| Formula | System | Method | Remark | Result |
|---|---|---|---|---|
| gas-phase reaction SbH2(NEtMe) → SbH2(NHMe) + C2H4 | - | ωB97M-V//PBE0-D3(BJ) | not checked against measurements | reaction enthalpy at 298 K 76.2 kJ/mol; ΔG (298 K, 1 bar) 28 kJ/mol; ΔG (500 K, 1 bar) -6 kJ/mol; ΔG (700 K, 1 bar) -39 kJ/mol |
| amorphous SiO2 with 4.1 OH per nm², carrying the product of O-H* + Ru(dmpd)2 → O-Ru(dmpd)* + Hdmpd | reaction Ru(dmpd)* + H2 → RuH(dmpd)* + H* (with that H on an atom that held the fragment), slab cell with a surface area of 1.45 nm² | ωB97M-V//r²SCAN+rVV10 | not checked against measurements; one patch of a glass that a learned potential made; the precursor's own reaction is doubtful; the slab has a lower form | ΔE‡ (from the adsorbed state) 0.74 eV; transition-state energy referenced to the reactants at infinite separation 0.13 eV; reaction energy from the separated reactants to the adsorbed products -0.25 eV |
| diamond cubic Si | interstitial Ni neighboring a substitutional Al dopant, charge 0, spin 1/2, about Cs symmetry, nucleus: Al with 1 Ni at 2.36 Å and 4 Si at 2.39 to 2.56 Å, part of the defect, 2.36 Å from the atom with the most spin | DD-PBE0 on HSE06 geometries | - | e²qQ/h of ²⁷Al 13.1 MHz; site spin magnetisation (Voronoi-cell integration) 0.101 electrons |
| amorphous-phase InGaZnO$_{4}$ | H atom (neighbours Zn at 1.75 Å (which has 3 O), In at 1.87 Å (4 O); nearest O at 2.76 and 2.76 Å; H at 2.13 Å) at an O vacancy holding two H (charge +1; as two H on metals; the missing O was bonded to 2 In, 1 Ga and 1 Zn; nearest metals In at 2.1 Å, Zn at 2.2 Å, Ga at 2.3 Å, In at 2.7 Å and Zn at 3.1 Å) | LAK on r²SCAN geometries | a learned potential made the glass; the structure isn't a minimum in HSE06; this form is never the stable one in HSE06 | N$_{s}$↑ − N$_{s}$↓ in the atom's PAW sphere 0.014 electrons |
| amorphous Si$_{3}$N$_{4}$, surface groups: 4.3 NH$_{2}$/nm² + 4.3 NH/nm² | reaction N-H* + Ru(cymene)(chd) → N-Ru(cymene)(chd·H)* (Ru(cymene)(chd) = (1,3-cyclohexadiene)(p-cymene)ruthenium) at a full inhibitor layer of acetic acid (bound by AcOH + NH2* → C2H3O2* + NH3; 4.3 per nm²), 1.16 nm² periodic slab, gas held at 10 Pa | transition-state theory on rev-vdW-DF2//r²SCAN+rVV10 | not checked against measurements; a spectator ligand has slipped on or left its metal; its edge-sharing tetrahedra may be unusually reactive; one patch of a glass that a learned potential made; the product can fall back, so it assumes a further step that takes 1 s; the slab has a lower form; with estimated vibrations | log10 of the net turnover frequency in s⁻¹ at 150 °C, neglecting competing reactions -31.0; log10 of the net turnover frequency in s⁻¹ at 250 °C, neglecting competing reactions -27.9; log10 of the net turnover frequency in s⁻¹ at 350 °C, neglecting competing reactions -25.8 |
| OSiO(ads) → SiO(ads) + O(ads) on the Rh(111) surface | - | RPBE//rev-vdW-DF2 | not checked against measurements | ΔE of reaction with adsorbates at infinite separation -0.19 eV |
| one Co atom on free-standing graphene with a six-atom hole (one ring) whose 6 rim atoms each carry one F | at the transition state for passing through | r²SCAN+rVV10 | - | out-of-plane distance from the center plane of the sheet 1.61 Å; net Bader charge of Co 0.89 e; μ_Co (Hirshfeld) 1.84 μ_B; total spin moment M$_{tot}$ 1 μ_B; shortest Co–C distance d$_{min}$ 1.94 Å; shortest Co–F distance d$_{min}$ 1.97 Å |
| bare ruthenium(0001) | tricarbonyl(trimethylenemethane)ruthenium adsorbed on a full inhibitor layer of N,N-dimethylaniline (bound by PhNMe2 → C8H10N* + ½ H2; 1.9 per nm²), slab cell with a surface area of 1.57 nm² | optB88-vdW//r²SCAN+rVV10 | not checked against measurements | non-dissociative adsorption energy (negative if bound) -0.68 eV |